Compound	Space group	Case	Functional	Remark	Result
bare W(110)	-	reaction HfI4 → HfI3* + I* at a full inhibitor layer of acetylacetone (enol) (bound by Hacac → C5H7O2* + ½ H2; 2.7 per nm²), less one molecule per cell,, 1.48 nm² cell	r²SCAN+rVV10	-	Bader charge on the reacting Hf atom in the transition state 1.96 e; Bader charge on the reacting I atom in the transition state -0.37 e
monoclinic (P21/c) ZrO2 with Ca on 3.12% of the cation sites and compensating vacancies on 1.56% of the O sites	-	clamped to the polar phase's (001) plane at -2% biaxial strain, in its own lowest orientation, one quasi-random Zr31CaO63 cell	r²SCAN+rVV10	not checked against measurements	short lattice constant of the pseudocubic cell 4.963 Å; middle pseudocubic lattice parameter 5.167 Å; longest edge of the pseudocubic cell 5.376 Å
a-In–Ga–Zn–O with cation ratio In:Ga:Zn = 1:3:6	-	Zn atom (bonded to 4 O; 2.72 Å from the defect) at an O vacancy (charge +2; the missing O was bonded to 1 Ga and 3 Zn; nearest metals Zn at 2.2 Å, Ga at 2.5 Å, Zn at 2.6 Å, Zn at 2.7 Å and Zn at 3.4 Å)	HSE06 on r²SCAN geometries	such values missed their lab check; a learned potential made the glass; the sign means little, as η is near 1	⁶⁷Zn NMR quadrupolar coupling parameter C_Q 16.7 MHz
β-Si3N4	P63/m	interstitial C, in its lowest form at each charge	DFT-r2SCAN	the supercell may bias an open shell's anisotropy; not checked against measurements	lowest principal value of the force dipole tensor at defect charge q = 0 (positive when it dilates the crystal) 3.4 eV; intermediate eigenvalue of the elastic dipole tensor in charge state 0 (positive for lattice expansion) 8.2 eV; maximum eigenvalue of the elastic dipole tensor Pij for q = 0 (positive = expansive) 12.5 eV
reaction NH3* + Cl* → NH2* + HCl* on the Mo(110) surface	-	-	optB88-vdW//rev-vdW-DF2	not checked against measurements	energy of reaction with all species adsorbed separately 1.65 eV
amorphous In-Ga-Zn oxide (In:Ga:Zn = 4:2:3)	-	In atom (bonded to 5 O at 2.04 to 2.24 Å), defect-free, quenched sample 6	DFT-r2SCAN	such values missed their lab check, which had only other elements; a learned potential made the glass; the sign means little, as η is near 1	C_Q(¹¹⁵In) 259 MHz; electric field gradient asymmetry parameter 0.90
Ru(c-CH2CHCHCHCHCH)(CO)3* → Ru(CO)3* + c-CH2CHCHCHCHCH* on Ru(10-15)	-	-	optB88-vdW//rev-vdW-DF2	the same calculation in rev-vdW-DF2 missed its lab check	intrinsic activation energy of the surface step, from the adsorbed reactant 0.32 eV
OSG (SiCOH) with one methyl group per Si atom (modeled as Si22C22O33H66)	-	reaction Si-CH3 + H2 → Si-H + CH4 of one molecule with one Si-CH3 bond, a single typical 1.84 Å bond between the attacked Si (bound to 3 O, 1 C) and the leaving C (bound to 3 H, 1 Si, angles to the bond 111°, 111°, 111°)	r²SCAN on r²SCAN+rVV10 geometries	barely checked against measurements; the glass is a bond-switching model; other bonds change too; probably about 0.2 eV too low, to judge by coupled cluster on molecules	energy of the transition state with respect to the separated reactants (free molecule and glass) 3.04 eV; reaction barrier measured from the molecule's most stable state beside the bond 3.07 eV
wurtzite AlN with Zn on 25% of the cation sites and Ge on 25% of the cation sites	-	stress-free, one quasi-random Al24Zn12Ge12N48 cell	DFT-PBEsol	the same calculation in r2SCAN+rVV10 missed its lab check	in-plane optical dielectric constant (perpendicular to c) 5.45; high-frequency dielectric constant parallel to the c axis 5.69
amorphous SiOCN with 11% H (modelled as Si40O40N18C10H14)	-	reaction Si-C + HF → Si-F + H-C of one molecule with one Si-C bond, at one 1.84 Å bond picked as typical, with the attacked Si bonded to 1 O and 3 C, and the leaving C to 2 H and 2 Si at angles of 105°, 109° and 114° to the bond, in the product	r²SCAN+rVV10	the glass is a bond-switching model	Bader effective charge of the Si being attacked 2.98 e; net atomic charge of the leaving C from Bader analysis -0.69 e; Bader charge on the F atom of the molecule -0.87 e; Bader charge q(H) of the transferred atom 0.01 e
F interstitial in low-density amorphous InGaZnO4 (5.24 g/cm³)	-	EF − E_CBM = 0, Δμ = 0 with respect to ½F2	DFT-r2SCAN	a learned potential made the glass; not checked against measurements	σ(E_f) over sites, q = -1 0.24 eV
gaseous AsH(NMe2)⁺	-	singlet, cation of: (dimethylamido)hydridoarsenic	ωB97X-D3(BJ)	-	distance between the central As atom and a coordinating H atom 1.520 Å; As-N internuclear distance 1.728 Å; H–As–N angle 95 °
hexagonal boron nitride	No. 194	mode I cleavage on (0001), layered hexagonal, atomic plane spacing d = 3.26 Å at the cleavage plane, both surfaces BN-terminated	r²SCAN+rVV10	-	decohesion energy without relaxation at a separation of 1.05 Å beyond the equilibrium interplanar spacing 0.197 J/m2; decohesion energy without relaxation at a separation of 1.4 Å beyond the equilibrium interplanar spacing 0.250 J/m2; decohesion energy without relaxation at a separation of 1.9 Å beyond the equilibrium interplanar spacing 0.301 J/m2; decohesion energy without relaxation at a separation of 2.6 Å beyond the equilibrium interplanar spacing 0.341 J/m2; decohesion energy without relaxation at a separation of 3.6 Å beyond the equilibrium interplanar spacing 0.370 J/m2; unrelaxed cleavage energy at full separation 0.408 J/m2
α-quartz silica	-	Cu dopant on a Si site, overall spin moment 2 μB when the defect charge is -1, 1 μB when it is -2	DFT-HSE06	from an extrapolated curve; such barriers missed their lab check, and real ones can be far lower	Eb,n (classical, CC diagram, q = -1 before capture) 1.44 eV
Ti(NH3)Br3* → Ti(HBr)(NH2)Br2* on N/Ti-terminated TiN(100)	-	-	rev-vdW-DF2	this method puts whole depositions too far uphill	energy of reaction with all species adsorbed separately 1.27 eV
gas-phase dissociation ZnCl2(NHMe2)⁺ (in loosely held pieces) → ZnCl(NHMe2)⁺ + Cl	-	-	ωB97M-V//ωB97X-D3(BJ)	not checked against measurements	0 K dissociation energy 1.63 eV